Simulation summary

Calculations on CrTaO4 (P2/c) with r2SCAN+U yield an electron mass (at 19° from [10−1]) of 1.2 m_e, an electron mass (along b) of 1.9 m_e and an electron mass (at 24° from [101]) of 3.2 m_e.

Calculations on ScAgTe₂ (No. 166) with hybrid DFT (HSE06) yield a theoretical least direct gap of 1.71 eV, a theoretical band gap with spin-orbit coupling of 0.73 eV and a theoretical least direct gap with spin-orbit coupling of 1.40 eV.